Calculated properties

hybrid DFT (HSE06) predicts that Ta on Hf's site in HfO2 [Pca21] (charge 0, spin 1/2, about C1 symmetry, nucleus: Hf with 7 O at 2.04 to 2.25 Å, 3.52 Å from the atom with the most spin) (remark: hardly checked against measurements for such a metal; the electron may be partly the host's own; the isotropic part lacks core polarization) has an isotropic ¹⁷⁷Hf hyperfine coupling a of 11.1 MHz and an axial ¹⁷⁷Hf hyperfine coupling b (A∥ = a + 2b) of -0.31 MHz.